When a (1 1 0)-oriented surface of silver metaborate (I-42d, No. 122) (slab thickness = 4.9 Å) is calculated with GW (G0W0 from r2SCAN), the calculated VBM–CBM gap is 4.15 eV.
We ran HSE06 on β-Cl3NY2 (C2/m, No. 12) and found that its calculated VBM–CBM gap is 3.11 eV.